Simulation summary

formula & symmetry & case & method & magnetic moment of W at the transition state [μB] & relaxation volume at the saddle point [Å3] & shortest W-Al interatomic distance at the saddle point [angstrom] & shortest W-Ti interatomic distance at the saddle point [angstrom] \\
\hline
Ti2AlC & P63/mmc & W migration by the interstitial mechanism & r2SCAN meta-GGA & 0 & 9.8 & 2.45 & 2.58 \\